First-principles data

| Crystal | Case | Functional | Remark | Result |
|---|---|---|---|---|
| hydroxylated monoclinic ZrO2(-111) surface (4.5 bridging OH/nm²) | C atom (bonded to H and 2 C; one of 5 alike) of intact adsorbed benzaldehyde, surface coverage 0.75 nm⁻² | r2SCAN ΔSCF on r2SCAN+rVV10 geometries | not checked against measurements; a bond of the surface opens | core-level C 1s binding-energy shift (relative to C bonded to H and 2 C in gaseous benzaldehyde, a mean over 5 such atoms) -1.21 eV; initial-state part of the C 1s shift (relative to C bonded to H and 2 C in gaseous benzaldehyde, a mean over 5 such atoms) -0.12 eV; final-state (screening) part of the C 1s shift (relative to C bonded to H and 2 C in gaseous benzaldehyde, a mean over 5 such atoms) -1.09 eV |
| a-SiO2 with OH coverage of 4.1 nm⁻² | C atom (in a molecule with no bond to the surface; bonded to 3 H and C; one of 6 alike) of intact adsorbed SiH2(NHtBu)2, surface coverage 0.69 nm⁻² | PBEsol ΔSCF on r2SCAN+rVV10 geometries | not checked against measurements; one small patch, and a learned potential made the glass; the surface is metastable, as it has a lower form | core-level C 1s binding-energy shift (relative to C bonded to 3 H and C in gaseous SiH2(NHtBu)2) -0.30 eV |